Computed values

Crystal	Space group	System	Theory	Remark	Result
the gas-phase protolysis PtCl2(CO)2 + HBr → PtBrCl(CO)2 + HCl	-	-	transition-state theory with Eckart tunneling on ωB97M-V//ωB97X-D3(BJ)	this method missed its lab check on rates	decadic logarithm of the fraction of reactive collisions in the infinite-pressure limit at 100 °C -12.5; decadic logarithm of the fraction of reactive collisions in the infinite-pressure limit at 200 °C -10.7; decadic logarithm of the fraction of reactive collisions in the infinite-pressure limit at 300 °C -9.5; decadic logarithm of the fraction of reactive collisions in the infinite-pressure limit at 400 °C -8.6
the aqueous oxidation of the Si-Ge bond of Si(OH)2-Ge on an edge of a ten-atom cage cut from silicon and capped with H, as on a (100) face, with Si elsewhere (a cluster model of SiGe) by HO2⁻	-	3 further explicit waters, etchant at 1 mol/L, multistep oxidation	PBE0-D3(BJ)/SMD//B3LYP-D4	this method missed its lab check; the change with temperature is unreliable; ωB97M-V's barriers for Ge and SiGe are far above those from measured etch rates	log10 of the Eyring rate constant per bond (s⁻¹) at 80 °C and 1 M etchant 5.4
the reactant complex of the gas-phase protolysis WCl5 + H2O2 → W(OOH)Cl4 + HCl	-	doublet	PBE0-D3(BJ)//ωB97X-D3(BJ)	not checked against measurements; strong spin-orbit coupling is left out	enthalpy at 298 K with respect to the infinitely separated reactants -58.9 kJ/mol
clean TiN(100)	-	etch step CF4(g) → CF3 (on 2 Ti) + F (on 1 Ti) (CF4 breaking its C-F bond), surface unit cell of 1.16 nm²	transition-state theory on r²SCAN+rVV10	not checked against measurements	common logarithm of the reaction frequency per free site in s⁻¹ at 25 °C, gas supplied at 1 Torr -7.1; common logarithm of the reaction frequency per free site in s⁻¹ at 250 °C, gas supplied at 1 Torr -2.6; common logarithm of the reaction frequency per free site in s⁻¹ at 600 °C, gas supplied at 1 Torr 0.0; log10 of the rate constant (s⁻¹) from the adsorbed state at 25 °C -1.6; log10 of the rate constant (s⁻¹) from the adsorbed state at 250 °C 4.7; log10 of the rate constant (s⁻¹) from the adsorbed state at 600 °C 8.1
Ca-doped layered hexagonal ZnO (41.7% of cation sites, layers held flat)	-	zero external stress, random alloy modelled by one Zn28Ca20O48 SQS	r²SCAN+rVV10	not checked against measurements	unit-cell edge length a 3.637 Å; c 4.610 Å
bare m-HfO2(001) surface	-	surface Hf atom (bonded to 4 O, and to O of the adsorbate; 0.8 Å below the adsorbate-free surface's top heavy atom) beside intact adsorbed CO, adsorbate coverage of 0.95 per nm²	PBEsol ΔSCF on r²SCAN+rVV10 geometries	its lab check passed, but had no case like this; the surface is metastable, as it has a lower form; a bond of the surface opens; less sure for a transition metal in a compound	ΔEB(Hf 4f7/2) relative to the substrate line 0.11 eV
amorphous In-Ga-Zn oxide (In:Ga:Zn = 2:1:1)	-	O atom (neighbours Ga at 1.80 Å (which has 4 O), Zn at 2.07 Å (5 O), In at 2.12 Å (5 O)), defect-free, quenched sample 6, 1 eV broadening, energy scale calibrated to ZnO's measured peak	r²SCAN with a full core hole	such values missed their lab check; a learned potential made the glass	rising-edge energy at 0.25 Mb in the O K-edge absorption spectrum 531.75 eV; centroid energy of the O K-edge absorption spectrum between 528 and 548 eV 538.25 eV; E_peak (O K-edge XAS, peak 1 of 2) 534.5 eV; energy of the 2nd of 2 peaks in the O K-edge XANES 538.4 eV
amorphous indium gallium oxide with an atomic In:Ga ratio of 1:5	-	O atom (neighbours Ga at 1.87 Å (which has 4 O), Ga at 1.89 Å (4 O), In at 2.11 Å (5 O); 2.23 Å from the defect) at an O vacancy (charge 0; the missing O was bonded to 3 Ga; nearest metals Ga at 1.5 Å, Ga at 1.6 Å, Ga at 2.3 Å, In at 3.1 Å and Ga at 3.4 Å), spectrum broadened by 1 eV, photon energies calibrated using the experimental ZnO peak	r²SCAN with half a core hole	not checked against measurements; a learned potential made the glass	maximum cross-section σ_max of the 1st of 3 O K-edge absorption peaks 0.89 Mb; σ_abs at O K-edge peak 2 of 3 1.18 Mb; absolute height of the 3rd of 3 oxygen K-edge absorption peaks 0.62 Mb
bare w-ZnO(10-10)	-	ordered monolayer of the carboxylic acid C5H10O2 (R-COOH → RCOO* + H*, R = butyl, H* on a surface anion), Γ = 2.98 molecules nm⁻², 1/cell	BEEF-vdW on rev-vdW-DF2 geometries	this kind of calculation missed its lab check; such changes were mostly too negative	ΔΦ (vacuum level shift, no band bending) -0.73 eV
near-interface interstitial H atom in the Si3N4-on-GaN(1-100) stack	-	3.4 Å from interface 2 in a-Si3N4, bonded to 1 N for q = +1 and to 1 Si for q = -1	HSE06	one site in one model; a metastable level; the H stays a proton, with its electrons on the stack's own atoms; this method missed its lab check	thermodynamic charge transition level ε(0/-1) referenced to the GaN valence band maximum 2.76 eV; E_CBM(GaN) − ε(0/-1) 0.45 eV; thermodynamic charge-state transition energy (0/-1) measured from the valence band top of amorphous Si3N4 1.80 eV; EC − Et (0/-1, a-Si3N4) 2.64 eV
c-boron nitride	-	Mg replacing B adjacent to a N monovacancy, charge -1, spin 1/2, about Cs symmetry, nucleus: B with 3 N at 1.52 to 1.61 Å, 2.75 Å from the atom with the most spin, mean of 2 alike	r²SCAN on HSE06 geometries	in a test radical the isotropic part was over 25% off the all-electron value	isotropic hyperfine parameter a for ¹¹B 56.5 MHz; b(¹¹B) (A∥ = a + 2b) 6.25 MHz
amorphous mixed oxide of indium, gallium and zinc in the atomic proportions 5:1:6	-	O atom (neighbours Zn at 1.96 Å (which has 4 O), Zn at 1.98 Å (4 O), Zn at 2.03 Å (4 O), In at 2.20 Å (5 O); 2.44 Å from the defect) at an O vacancy (charge 0; the missing O was bonded to 2 In and 2 Zn; nearest metals In at 1.6 Å, In at 1.9 Å, Zn at 2.3 Å, Zn at 2.7 Å and Zn at 2.9 Å)	r²SCAN with half a core hole	such values missed their lab check; a learned potential made the glass	O K-edge XAS onset shift vs. the same atom in the defect-free structure -0.20 eV; shift of the intensity-weighted mean energy of the O K-edge absorption vs. the same atom with the defect absent -0.51 eV
cubic Sc2O3	Ia-3	Zr on Sc's site, charge -1, on the Sc site with 6 O at 2.08 to 2.16 Å, atom: O with 3 Sc at 2.08 to 2.16 Å and 1 Zr at 2.35 Å, 2.4 Å from the defect	r²SCAN ΔSCF	such values missed their lab check	O 1s BE shift vs. pristine crystal -0.37 eV; initial-state contribution to the O 1s core-level shift relative to the perfect crystal -0.24 eV; final-state term of the O 1s CLS (referenced to the defect-free bulk) -0.13 eV
clean InP(110)	-	C atom (bonded to 3 H and N; one of 6 alike) of intact adsorbed HfCp(NMe2)3, adsorbate coverage of 0.68 per nm²	HSE06 ΔSCF on r²SCAN+rVV10 geometries	its lab check passed, but had no case like this	EB(C 1s) (adsorbate-free surface E_vac = 0, calibrated to one experimental line) 291.11 eV
pristine Cu(100)	-	ordered monolayer of the phosphonic acid C11H23O3P (R-PO(OH)2 → RPO3H* + ½ H2, R = undec-10-enyl), Γ = 5.26 molecules nm⁻², 2/cell	rev-vdW-DF2	not checked against measurements; a proton has passed between the heads, so the equation gives their average form	reaction energy per molecule relative to the uncoated surface and gas-phase molecules (negative = favorable) -2.47 eV; ΔE_rxn per unit area (vs uncoated surface + gas, negative if exothermic) -13.0 eV/nm²
wurtzite gallium mononitride	-	Cd replacing Ga adjacent to Mg replacing Ga, charge 0, spin 1, about Cs symmetry, nucleus: Mg with 4 N at 2.02 to 2.06 Å, part of the defect, 2.06 Å from the atom with the most spin	HSE06	the isotropic part lacks core polarization	²⁵Mg Fermi contact term a_iso 2.32 MHz; ²⁵Mg axial hyperfine parameter b (A∥ = a + 2b) -0.31 MHz